Simulation summary

Calculations on an As dangling bond backed by one each of As, Ga and In, with an O atom added, near the interface of Al2O3 on As-terminated In0.5Ga0.5As(001) (top interface Al2O3/In0.5Ga0.5As(001) with As termination, no. 1, 0.9 Å on the In0.5Ga0.5As side) with HSE06 (remark: one site in one model; a lower structure may be missing; the passivant also bonds to other atoms; the passivant doesn't stay bonded at the defect; the defect moves or rebonds away from this site; this method missed its lab check) yield a transition level above valence band of In0.5Ga0.5As (-1/-3) of 0.43 eV.